VSbS4 in C2/m
functional: r2SCAN+rVV10
K/G: 1.45
longitudinal sound velocity: 4.33 km/s
S-wave velocity V_S: 2.59 km/s
v_m: 2.87 km/s
Debye temperature T_D: 309 K
minimum lattice thermal conductivity: 0.69 W/m·K